## CrB4 (Immm), (110) surface, 4.8 Å film
LDA results
remark: doubtful
work function φ: 5.5 eV